First-principles data

HSE06 hybrid DFT run on orthorhombic Co₂Pt(100) surface [Pnma, #62], 10.3 Å film finished: calculated band-gap energy = 0.0 eV
HSEsol run on tetragonal TiVAl₂ [P4/mmm, #123] finished: calculated band-gap energy = 0.0 eV
vdW-DF2 run on orthorhombic CsTlCu₂Cl₄(010) surface [I222, #23], 11.9 Å film finished: calculated band-gap energy = 3.0 eV
DFT (PBEsol) run on orthorhombic Pd₃CuGa₂(010) surface [Ibam, #72], 6.6 Å film finished: calculated band-gap energy = 0.0 eV
r2SCAN meta-GGA run on orthorhombic Zr₂Co₂Al(100) surface [Immm, #71], 8.0 Å film finished: calculated band-gap energy = 0.0 eV
DFT (PBEsol) run on rhombohedral MgY₂Ni₉ [R3m, #160] finished: calculated band-gap energy = 0.0 eV
HSE06 hybrid DFT run on orthorhombic La₃Pt₃Ni [Imm2, #44] finished: calculated band-gap energy = 0.0 eV
HSE06 hybrid DFT run on orthorhombic MgSc₆Cu₅ [Cmmm, #65] finished: calculated band-gap energy = 0.0 eV
DFT (PBEsol) run on rhombohedral InGa₃P₃As(11-20) surface [R3m, #160], 4.0 Å film finished: calculated band-gap energy = 1.7 eV
HSE06 hybrid DFT run on orthorhombic Ta₃MoSi₂(110) surface [Fmm2, #42], 8.7 Å film finished: calculated band-gap energy = 0.0 eV
DD-RSH-CAM run on tetragonal MgLaInSiO₆ [I-4, #82] finished: calculated band-gap energy = 4.1 eV
HSE06 hybrid DFT run on tetragonal HfZr₄Zn₅ [P4/mmm, #123] finished: calculated band-gap energy = 0.0 eV